First-principles data

Crystal & Symmetry & Case & Functional & Mean distance to the nearest neighbour [Å] & Distance between the film's outermost nuclei [Å] & Shortest distance between two atoms [Å] \\
\hline
D023 Al$_{3}$Zr (100) & - & 8.0-Å-thick slab & PBE & 2.834 & 6.324 & 2.793 \\
Hf2ZrCN2 & P-3m1 & (10-10) surface, 11.3 Å film & PBE & 2.178 & 9.915 & 2.027 \\